DFT results

Task: estimate the r²SCAN-L result for a neutral Sc vacancy (VSc) in ScPt₅P (space group #123) (cell size N_atoms = 28).
Answer: DOS within ~0.4 eV of E_F 0.374 states/eV per atom

Task: estimate the PBEsol result for the Au₄In₂SnSb(100) surface (space group #139) (thickness t = 11.2 Å).
Answer: surface energy γ 0.52 J/m^2